Computed values

crystal; space group; theory; theoretical band gap [eV]
Ba₂PdGa; R3m; hybrid DFT (HSE06); 0.00